Calculated properties

formula & space group & theory & result \\
\hline
BaLaCuTe3 & Pnma & DFT-r2SCAN & κ_L along the highest-κ direction at 300 K (r2SCAN, BTE) 1.45 W/m·K \\
Ni3Mo2O8(TeO3) & C2/m & r²SCAN+U & site magnetic moment (max.) 1.70 μ_B; magnetization 0.00 T; energy by which FM order is favored over the best competing order -2 meV per magnetic atom \\